DFT results

scandium indium oxide (ScIn₂O₂) [#166]
functional: r2SCAN meta-GGA
ΔHf: -2.03 eV atom⁻¹